Compound, Case, Method, Remark, Piezoelectric charge constant d33 [pm/V], Piezoelectric charge constant d31 [pm/V], Piezoelectric charge constant d15 [pm/V], "d33,f (clamped film, along c) [pm/V]"
Zn-Ti co-doped wurtzite AlN with 25% Zn and 25% Ti on the cation sites, "σ = 0, monodomain, single SQS configuration, Al24Zn12Ti12N48", PBEsol, the same calculation in r2SCAN+rVV10 missed its lab check, 11.2, -4.5, -2.9, 6.71